Calculated properties

## Pb6STe2Se3 (C2/m)
r2SCANh results
remark: doubtful: it includes the strain energy of another functional's geometry
ΔH_mix relative to Pb6STe5 (C2/m) and Pb6SSe5 (C2/m): 4.546 meV/atom